Compound; Space group; System; Theory; Result
CdHg3Zn3Te7; R3m; neutral Hg-on-Zn antisite (site 3 of 3), 42-atom cell, from the pure elements; PET-OMAD-S (machine-learned potential); defect formation energy 0.45 eV
TaCo2Al; Fm-3m; Cu substituting for Al, 1 in 8; SevenNet-0 (machine-learned potential); substitution energy 1.66 eV
La2Ag2Al3; C2/m, No. 12; nickel-for-aluminum substitution (Ni(Al)) (5-fold site), 1 in every 12 substituted; SevenNet-l3i5 (machine-learned potential); substitution energy 0.23 eV
CdSn2I6; C2/m, No. 12; 2D form, 2-layer stack; r2SCAN+D3(BJ); cleavage energy 0.18 J/m²
PtPdZn4; -; film, in (100) orientation,, ~8 Å thick, indexed on the ordered crystal's axes, outermost Zn replaced by Cd; DFT (r2SCAN); work function 3.70 eV
Ta3V2CN4; P-6m2; neutral N vacancy (next to 6 Ta), 40-atom cell; HISS; density of states within about 0.4 eV of the Fermi level 0.213 states/eV per atom
BaLaNO (100) surface; Pca2_1, No. 29; d_slab = 7.4 Å; r2SCAN+D3(BJ); electron affinity 1.02 eV
Hf5N4; I4/m; (101) surface, 11.5 Å film; r2SCAN+SOC; density of states within about 0.2 eV of the Fermi level 0.432 states/eV per atom